Computed values

Mg₂CdZn₂Se₅ (space group I4̄m2) | DFT-r2SCAN | electronic permittivity by r2SCAN 5.44
In2Si2O7 (space group C2/m) | B3LYP | energy of formation -2.42 eV/atom